Calculated properties

| crystal | space group | system | method | remark | result |
|---|---|---|---|---|---|
| VMnSe3 | P21/m, monoclinic | - | rVV10 | without LO-TO splitting | top optical phonon 300 cm⁻¹ |
| RhIrMnV | Pmmm, orthorhombic | - | DFT-r2SCAN | doubtful; without LO-TO splitting | top optical phonon 256 cm⁻¹ |
| NbCuO3 | P21/c, monoclinic | -0.8% biaxial strain parallel to (100) | DFT-r2SCAN | - | onset of strong absorption (10 per μm) 1.609 eV; reflectance at 589 nm 34.06 %; refractive index at 589 nm 3.129; extinction coefficient at 589 nm 1.390; refractive index at 193 nm 2.027; extinction coefficient at 193 nm 1.449 |
| CsBrI6 | R-3m, rhombohedral | - | DD-RSH-CAM | - | calculated band gap 2.06 eV |